- amorphous W60B15N25, melt-quenched: DFT (PBEsol) (remark: some light atoms bonded to each other; a learned potential made the glass) shortest distance from B to the nearest B 1.72 Å, shortest distance from B to the nearest N 1.43 Å, shortest distance from B to the nearest W 2.09 Å, shortest distance from N to the nearest N 2.36 Å, shortest distance from N to the nearest W 1.88 Å, shortest distance from W to the nearest W 2.52 Å